When NH3 adsorbed on Ru(0001) precovered with 1.3 dmbd per nm² (1.59 nm² cell, dmbd: 2,3-dimethylbutadiene) is calculated with r2SCAN+rVV10//rev-vdW-DF2 (remark: the same calculation in rev-vdW-DF2 missed its lab check on clean surfaces; the clean surface's cell may differ in width), the adsorption energy relative to that on the clean surface (positive = destabilized) is 0.22 eV.